1. AgBa2Mg (space group R3m, no. 160): r²SCAN+rVV10 lattice strain on going from bulk to free-standing monolayer 0.0 %, bulk interlayer spacing 8.43 angstrom, shortest interatomic distance between layers 4.76 angstrom
2. ZnNiTe (space group R3m): r²SCAN+rVV10 lattice strain on going from bulk to free-standing monolayer 0.0 %, bulk interlayer spacing 8.16 angstrom, shortest interatomic distance between layers 3.92 angstrom
3. Ba2GeRh2Si (space group P4mm, no. 99): r²SCAN+rVV10 lattice strain on going from bulk to free-standing monolayer 0.0 %, bulk interlayer spacing 9.77 angstrom, shortest interatomic distance between layers 4.97 angstrom
4. Te2Ti (space group P63mc, no. 186): r²SCAN+rVV10 lattice strain on going from bulk to free-standing monolayer -0.2 %, bulk interlayer spacing 6.78 angstrom, shortest interatomic distance between layers 4.01 angstrom
5. CoTe2 (space group P-3m1, no. 164): r²SCAN+rVV10 lattice strain on going from bulk to free-standing monolayer -4.7 %, bulk interlayer spacing 5.54 angstrom, shortest interatomic distance between layers 3.62 angstrom
6. Al4P6S18 (space group C2, no. 5): r²SCAN+rVV10 lattice strain on going from bulk to free-standing monolayer 0.0 %, bulk interlayer spacing 6.43 angstrom, shortest interatomic distance between layers 3.71 angstrom
7. Ba2SrZn2Ga2 (space group R-3m): r²SCAN+rVV10 lattice strain on going from bulk to free-standing monolayer -0.3 %, bulk interlayer spacing 12.46 angstrom, shortest interatomic distance between layers 4.80 angstrom
8. Cu3Sr2 (space group P-3m1, no. 164): r²SCAN+rVV10 lattice strain on going from bulk to free-standing monolayer 0.5 %, bulk interlayer spacing 8.71 angstrom, shortest interatomic distance between layers 4.40 angstrom
9. Br8La6Te (space group R-3, no. 148): r²SCAN+rVV10 lattice strain on going from bulk to free-standing monolayer -0.4 %, bulk interlayer spacing 10.06 angstrom, shortest interatomic distance between layers 3.85 angstrom
10. PSe2Zr2 (space group R-3m, no. 166): r²SCAN+rVV10 lattice strain on going from bulk to free-standing monolayer 0.0 %, bulk interlayer spacing 9.27 angstrom, shortest interatomic distance between layers 3.69 angstrom
11. HgSeSn (space group R3m, no. 160): r²SCAN+rVV10 lattice strain on going from bulk to free-standing monolayer 0.2 %, bulk interlayer spacing 8.61 angstrom, shortest interatomic distance between layers 3.69 angstrom
12. H2MgO2 (space group P-3m1, no. 164): r²SCAN+rVV10 lattice strain on going from bulk to free-standing monolayer -0.2 %, bulk interlayer spacing 4.61 angstrom, shortest interatomic distance between layers 1.91 angstrom
13. Pt2SbTe3 (space group P-3m1): r²SCAN+rVV10 lattice strain on going from bulk to free-standing monolayer -0.7 %, bulk interlayer spacing 5.18 angstrom, shortest interatomic distance between layers 3.34 angstrom
14. Ga2Mg2S4Se (space group P-3m1, no. 164): r²SCAN+rVV10 lattice strain on going from bulk to free-standing monolayer 0.0 %, bulk interlayer spacing 15.34 angstrom, shortest interatomic distance between layers 3.82 angstrom
15. Ba2Pt (space group R-3m, no. 166): r²SCAN+rVV10 lattice strain on going from bulk to free-standing monolayer 0.0 %, bulk interlayer spacing 7.42 angstrom, shortest interatomic distance between layers 4.85 angstrom
16. YInSe3 (space group P3m1): r²SCAN+rVV10 lattice strain on going from bulk to free-standing monolayer -0.2 %, bulk interlayer spacing 9.66 angstrom, shortest interatomic distance between layers 3.77 angstrom